Calculated properties

| Crystal | Symmetry | Functional | Remark | Energy relative to the composition-weighted average of InP and GaP in their F4̄3m forms [meV atom⁻¹] |
|---|---|---|---|---|
| CuAu-ordered InGaP2 | P-4m2 | HSE | doubtful: it includes the strain energy of another functional's geometry | 25.33 |
| luzonite-type InGa3P4 | P-43m | GGA-PBEsol | - | 20.88 |